Simulation summary

Q: What does PBEsol give for a neutral arsenic monovacancy (site 1 of 6) in rhombohedral Al7As6Sb (R3m) (calculated in a cell of 42 atoms) (remark: doubtful)?
A: The net spin moment of the cell is 0.375 μB and the largest spin moment on one atom is 0.021 μB.

Task: estimate the r2SCAN result for bismuth on the manganese site in monoclinic dirubidium manganese tetrafluoride (Rb2MnF4) (C2/m) (on 1 of 4 sublattice sites).
Answer: net spin moment of the cell 4 μB and largest spin moment on one atom 4.586 μB